Calculated properties

Compound & Case & Functional & Remark & Result \\
\hline
gaseous AlFI & name: fluoroiodoaluminium & ωB97M-V//ωB97X-D3(BJ) & - & cation relaxation energy (E$_{relaxed}$ − E$_{neutral}$ geometry) -0.86 eV; energy change of the anion on relaxation from the neutral geometry -0.56 eV \\
gaseous Ru(EtCp)(dmpd) & name: (2,4-dimethylpentadienyl)(ethylcyclopentadienyl)ruthenium (DER) & ωB97M-V//ωB97X-D3(BJ) & - & cation relaxation energy (E$_{relaxed}$ − E$_{neutral}$ geometry) -0.45 eV \\
gaseous AgCl(N2) & name: chloro(dinitrogen)silver & ωB97M-V//ωB97X-D3(BJ) & - & cation relaxation energy (E$_{relaxed}$ − E$_{neutral}$ geometry) -0.08 eV \\
gaseous Nb(NtBu)H3 & name: (tert-butylimido)trihydridoniobium & ωB97M-V//ωB97X-D3(BJ) & - & energy change on relaxation and rearrangement of the cation after vertical ionization -2.42 eV; energy change of the anion on relaxation from the neutral geometry -0.37 eV \\
gaseous GeHCl2 & name: dichlorogermyl radical & ωB97M-V//ωB97X-D3(BJ) & - & cation relaxation energy (E$_{relaxed}$ − E$_{neutral}$ geometry) -1.13 eV; energy change of the anion on relaxation from the neutral geometry -0.88 eV \\
gaseous Ta(NMe2)3 & name: tris(dimethylamido)tantalum & ωB97M-V//ωB97X-D3(BJ) & - & cation relaxation energy (E$_{relaxed}$ − E$_{neutral}$ geometry) -0.14 eV \\
gaseous SnFI2 & name: fluorodiiodotin & ωB97M-V//ωB97X-D3(BJ) & - & cation relaxation energy (E$_{relaxed}$ − E$_{neutral}$ geometry) -0.78 eV; energy change of the anion on relaxation from the neutral geometry -0.72 eV \\
gaseous BCl(OEt) & name: chloro(ethoxo)boron & ωB97M-V//ωB97X-D3(BJ) & - & cation relaxation energy (E$_{relaxed}$ − E$_{neutral}$ geometry) -1.83 eV; negative of the anion's reorganization energy from the neutral geometry (anion fragments into a loose complex) -0.76 eV \\
gaseous MoCl(CO)2 & name: dicarbonylchloromolybdenum & ωB97M-V//ωB97X-D3(BJ) & a ground state's spin is unsure & cation relaxation energy (E$_{relaxed}$ − E$_{neutral}$ geometry) -0.65 eV; energy change of the anion on relaxation from the neutral geometry -0.35 eV \\
gaseous ZnMe(NMe2) & name: (dimethylamido)(methyl)zinc & ωB97M-V//ωB97X-D3(BJ) & a structure keeps a stray imaginary mode & cation relaxation energy (E$_{relaxed}$ − E$_{neutral}$ geometry) -0.18 eV \\
gaseous GeCl2(OtBu) & name: (tert-butoxo)dichlorogermanium & ωB97M-V//ωB97X-D3(BJ) & the ion is at best metastable & cation relaxation energy (E$_{relaxed}$ − E$_{neutral}$ geometry) -1.21 eV \\
gaseous SiF3(dmp) & name: (3-dimethylaminopropyl)trifluorosilane & ωB97M-V//ωB97X-D3(BJ) & - & energy change on relaxation and rearrangement of the cation after vertical ionization -1.90 eV \\
gaseous Fe(iPr-amd) & name: (N,N'-diisopropylacetamidinato)iron & ωB97M-V//ωB97X-D3(BJ) & a ground state's spin is unsure & cation relaxation energy (E$_{relaxed}$ − E$_{neutral}$ geometry) -0.32 eV; energy change of the anion on relaxation from the neutral geometry -0.10 eV \\
gaseous TiCpH2 & name: (cyclopentadienyl)dihydridotitanium & ωB97M-V//ωB97X-D3(BJ) & - & energy change on relaxation and rearrangement of the cation after vertical ionization -1.31 eV; energy change of the anion on relaxation from the neutral geometry -0.21 eV \\
gaseous Ta(NMe2)2 & name: bis(dimethylamido)tantalum & ωB97M-V//ωB97X-D3(BJ) & a ground state's spin is unsure; spin-contaminated & cation relaxation energy (E$_{relaxed}$ − E$_{neutral}$ geometry) -0.22 eV \\
gaseous SiMe3(NC4H8) & name: trimethyl(pyrrolidino)silane & ωB97M-V//ωB97X-D3(BJ) & - & cation relaxation energy (E$_{relaxed}$ − E$_{neutral}$ geometry) -0.70 eV \\
gaseous TiOBr & name: bromooxotitanium & ωB97M-V//ωB97X-D3(BJ) & - & cation relaxation energy (E$_{relaxed}$ − E$_{neutral}$ geometry) -0.63 eV; energy change of the anion on relaxation from the neutral geometry -0.12 eV \\
gaseous Se(OH) & name: hydroxoselenium & ωB97M-V//ωB97X-D3(BJ) & - & cation relaxation energy (E$_{relaxed}$ − E$_{neutral}$ geometry) -0.13 eV; energy change of the anion on relaxation from the neutral geometry -0.17 eV \\
gaseous InMe2(OSiMe3) & name: dimethyl(trimethylsiloxo)indium & ωB97M-V//ωB97X-D3(BJ) & - & cation relaxation energy (E$_{relaxed}$ − E$_{neutral}$ geometry) -0.69 eV \\
gaseous As(OEt)3 & name: triethoxyarsine & ωB97M-V//ωB97X-D3(BJ) & - & cation relaxation energy (E$_{relaxed}$ − E$_{neutral}$ geometry) -0.69 eV \\
gaseous BBr2(SH) & name: dibromo(sulfanyl)borane & ωB97M-V//ωB97X-D3(BJ) & - & cation relaxation energy (E$_{relaxed}$ − E$_{neutral}$ geometry) -0.36 eV \\
gaseous BBr3(NCMe) & name: (acetonitrile)tribromoboron & ωB97M-V//ωB97X-D3(BJ) & - & cation relaxation energy (E$_{relaxed}$ − E$_{neutral}$ geometry) -0.45 eV; energy change of the anion on relaxation from the neutral geometry -1.40 eV \\
gaseous Ta(NtBu)(NEtMe) & name: (tert-butylimido)(ethylmethylamido)tantalum & ωB97M-V//ωB97X-D3(BJ) & - & energy change on relaxation and rearrangement of the cation after vertical ionization -0.33 eV; energy change of the anion on relaxation from the neutral geometry -0.30 eV \\
gaseous MoO2Cl(NH2) & name: amidochlorodioxomolybdenum & ωB97M-V//ωB97X-D3(BJ) & - & cation relaxation energy (E$_{relaxed}$ − E$_{neutral}$ geometry) -0.55 eV \\